{"compound": "monoclinic HfO2", "space_group": "P21/c", "system": "In on Hf's site next to Nb on Hf's site", "method": "hybrid DFT (HSE06)", "association energy (In_Hf^{0} + Nb_Hf^{+} -> (In_Hf–Nb_Hf)^{+}, energy cost of separating the pair) [eV]": 0.13, "association energy (In_Hf^{-} + Nb_Hf^{+} -> (In_Hf–Nb_Hf)^{0}, energy cost of separating the pair) [eV]": 0.33, "association energy (In_Hf^{-} + Nb_Hf^{0} -> (In_Hf–Nb_Hf)^{-}, energy cost of separating the pair) [eV]": 0.08, "association energy (In_Hf^{-} + Nb_Hf^{-} -> (In_Hf–Nb_Hf)^{2-}, energy cost of separating the pair) [eV]": -0.22}
{"compound": "TlBaVO4", "space_group": "Pnma", "system": "(001) surface, ending in Ba over 2 O", "method": "DFT (r2SCAN)", "Δz of surface Ba (positive away from the slab center) [Å]": -0.26}
{"compound": "monoclinic Cl7 F1 Mn3", "space_group": "Cm, no. 8", "method": "r2SCAN+U+rVV10", "mean atomic volume [Å³/atom]": 22}
{"compound": "rock-salt RbH", "space_group": "Fm-3m", "system": "H vacancy, in equilibrium with the phases into which the crystal would decompose", "method": "r2SCAN+rVV10 with HSE06 band edges", "defect formation energy at the valence band maximum (q = +1) [eV]": -1.92, "defect formation energy at the valence band maximum (q = 0) [eV]": 0.48, "defect formation energy at the valence band maximum (q = -1) [eV]": 4.39}
{"compound": "double perovskite Sr2CaWO6", "space_group": "P2_1/c, no. 14", "system": "La_Ca defect", "method": "r2SCAN with HSE06 band edges", "remark": "further charges may be stable", "ZPL position for hole capture by a center of charge 0 [eV]": 4.06, "relaxation energy E_rel (hole capture, initial charge 0) [eV]": 0.82, "average phonon energy for hole capture in charge state 0 [meV]": 82, "HR factor S, lower limit (h⁺ capture, charge state 0)": 10.0, "classical hole capture barrier (q = 0) [eV]": 3.20, "vertical emission energy for radiative hole capture by the 0 state [eV]": 3.24}
{"compound": "monoclinic Ca6 K2 O15 Si4", "space_group": "P2/c, no. 13", "system": "Vac_K defect, in the growth that favours it most", "method": "r2SCAN with HSE06 band edges", "remark": "further charges may be stable", "defect formation energy at mid-gap [eV]": -0.04}
{"compound": "BaSrO (Ba content 89.2%)", "space_group": "Fm-3m, no. 225", "system": "randomly substituted solid solution", "method": "DFT (r2SCAN)", "mean atomic volume [Å³/atom]": 21}
{"compound": "tetragonal magnesium cadmium zinc selenide MgCdZn2Se4", "space_group": "I-42m, no. 121", "system": "Vac_Mg defect", "method": "r2SCAN+rVV10 with HSE06 band edges", "remark": "further charges may be stable", "transition level ε(2+/0) measured from the VBM [eV]": 0.46, "transition level ε(2+/0) measured down from the CBM [eV]": 1.98, "transition level ε(-/2-) measured from the VBM [eV]": 1.21, "transition level ε(-/2-) measured down from the CBM [eV]": 1.22}
{"compound": "ZrCuSiAs-type LaZnAsO", "system": "Vac_As defect, in the growth that favours it most", "method": "r2SCAN with HSE06 band edges", "defect formation energy at the valence band maximum (q = +1) [eV]": 0.16, "defect formation energy at the valence band maximum (q = 0) [eV]": 1.46}
{"compound": "monoclinic As1 Ge1 P1 Zn1", "space_group": "Cc, no. 9", "system": "Al_Ge defect", "method": "hybrid DFT (HSE06)", "transition level ε(0/-) measured from the VBM [eV]": 0.03, "transition level ε(0/-) measured down from the CBM [eV]": 1.58}
{"compound": "monoclinic Ag4 P2 S7", "space_group": "C2/c, no. 15", "system": "Ag_i defect, in the growth that favours it most", "method": "r2SCAN with HSE06 band edges", "defect formation energy at the valence band maximum (q = +1) [eV]": -0.14, "defect formation energy at the valence band maximum (q = 0) [eV]": 1.74, "defect formation energy at the valence band maximum (q = -1) [eV]": 3.35}
{"compound": "chalcopyrite magnesium silicon arsenide", "system": "(110) surface plane, As termination above MgSi, from the bulk band edges", "method": "DFT (r2SCAN)", "electron affinity [eV]": 3.8}